DFT results

Task: estimate the PBEsol result for Pt2Cu [P63/mmc].
Answer: volume 14 A^3/atom

Task: estimate the PBEsol result for Al6PAs5 [R3].
Answer: volume 22 A^3/atom

Task: estimate the PBEsol result for YAsTe [Pnma].
Answer: volume 24 A^3/atom

Q: What does PET-OMat-S (machine-learned potential) give for Y3UBi4 [Pm-3m]?
A: The volume is 32 A^3/atom.

Q: What does PET-MAD-S 1.6 (machine-learned potential) give for SrMgAlSi3 [P3m1]?
A: The volume is 20 A^3/atom.

Q: What does r²SCAN give for ScTi5Zn7 [R3m] (remark: doubtful)?
A: The volume is 16 A^3/atom.

Task: estimate the r²SCAN result for Ba3SrCa2 [P4/mmm].
Answer: volume 57 A^3/atom

Task: estimate the PBEsol result for GaSiO3 [P-31m].
Answer: volume 12 A^3/atom